compound	space group	system	method	result
InAs	F-43m	tellurium on an arsenic site at a coherent twin boundary (CTB) on (111), rotation-type twin, total supercell charge +1	DFT (r2SCAN)	Bader charge on Te at the site closest to the fault plane -0.68 e; nearest-neighbour distance of Te at the site closest to the fault plane 2.891 angstrom; QTAIM charge of Te at a site remote from the fault -0.67 e; shortest interatomic distance to Te at a site far from the fault 2.89 angstrom
Cu	Fm-3m	tellurium on a copper site at a coherent twin boundary (CTB) on (111)	DFT (r2SCAN)	Bader charge on Te at the site closest to the fault plane -0.15 e; nearest-neighbour distance of Te at the site closest to the fault plane 2.619 angstrom; QTAIM charge of Te at a site remote from the fault -0.15 e; shortest interatomic distance to Te at a site far from the fault 2.619 angstrom; ΔV_rel at a site remote from the fault plane 13.5 Å3
gaseous diethyltellurium (TeEt2)	-	Te atom (bonded to 2 C), isolated gas-phase molecule	r2SCAN on r2SCAN+rVV10 geometries	initial-state Bader charge of Te (no core hole) 0.33 e; Bader atomic charge q(Te) in the core-hole final state, hole charge counted 0.47 e
Al	Fm-3m	tellurium on an aluminum site at a coherent twin boundary (CTB) on (111)	r2SCAN (VASP)	Bader charge on Te at the site closest to the fault plane -1.5 e; closest tellurium–aluminum contact at the position nearest the plane of the fault 2.913 angstrom; Te off-site displacement (site nearest the fault plane) 0.00 angstrom; QTAIM charge of Te at a site remote from the fault -1.6 e; distance from Te to its nearest Al neighbor in the bulk-like region far from the fault 2.913 angstrom; distance of the Te atom from its ideal site in the bulk-like region far from the fault 0.00 angstrom
Pt	Fm-3m	tellurium on a platinum site at a coherent twin boundary (CTB) on (111)	DFT (r2SCAN)	Bader charge on Te at the site closest to the fault plane 0.82 e; nearest-neighbour distance of Te at the site closest to the fault plane 2.819 angstrom; QTAIM charge of Te at a site remote from the fault 0.84 e; shortest interatomic distance to Te at a site far from the fault 2.809 angstrom; ΔV_rel at a site remote from the fault plane 6.0 Å3
Ru	P6_3/mmc	substitutional Te on the Ru site at the maximum of the generalized stacking fault energy (GSFE) curve for 1/3[1-100] slip on the (0001) plane	DFT (r2SCAN)	Bader charge on Te at the site closest to the fault plane 0.10 e; nearest-neighbour distance of Te at the site closest to the fault plane 2.685 angstrom; QTAIM charge of Te at a site remote from the fault 0.16 e; shortest interatomic distance to Te at a site far from the fault 2.709 angstrom; ΔV_rel at a site remote from the fault plane 6.1 Å3
InP	F-43m	tellurium on a phosphorus site at a coherent twin boundary (CTB) on (111), rotation-type twin, total supercell charge +1	r2SCAN (VASP)	Bader charge on Te at the site closest to the fault plane -0.6 e; closest tellurium–indium contact at the position nearest the plane of the fault 2.866 angstrom; Te off-site displacement (site nearest the fault plane) 0.01 angstrom; QTAIM charge of Te at a site remote from the fault -0.6 e; distance from Te to its nearest In neighbor in the bulk-like region far from the fault 2.865 angstrom; distance of the Te atom from its ideal site in the bulk-like region far from the fault 0.01 angstrom
ZnO	P6_3mc	substitutional Te on the O site at the (11-20) prismatic stacking fault, shift vector 1/2[1-101], supercell charge 0	DFT (r2SCAN)	Bader charge on Te at the site closest to the fault plane -0.69 e; nearest-neighbour distance of Te at the site closest to the fault plane 2.499 angstrom; QTAIM charge of Te at a site remote from the fault -0.66 e; shortest interatomic distance to Te at a site far from the fault 2.48 angstrom; ΔV_rel at a site remote from the fault plane 20.8 Å3